DFT results

Q: What does DFT (r2SCAN) give for Mg at the Σ3 (111) symmetric tilt boundary about [1-10] in bcc W (on W sites, solute coverage 2.87 atoms/nm²)?
A: The shortest Mg-W distance is 2.91 Å, the Bader charge of the Mg solute is 1.58 e and the expansion normal to the boundary, relative to the clean one is 0.01 Å.